1. SiO2 (P6322), (0001) biaxial strain, ε = -1.2%: non-SCC DFTB (tight binding) energy difference ΔE with respect to the unstrained lattice 0.836 meV/atom, average in-plane stress (tensile positive) -0.766 GPa